r2SCAN+rVV10 run on clean (10-10) surface of wurtzite ZnO, surface Zn atom (bonded to 3 O, and to N of the adsorbate; 0.1 Å above the adsorbate-free surface's top heavy atom) beside the adsorbed product of the step SiH3* → SiH2* + H* (earlier: SiH3(NiPr2) dissociates at its bond to NiPr2), adsorbed at a surface density of 0.75 × 10¹⁴ per cm² (remark: the product may have lower forms) finished: minimum Zn–O bond length = 1.96 Å, longest Zn–O bond length = 2.03 Å, distance from surface Zn to the bonded N atom of the adsorbate = 2.04 Å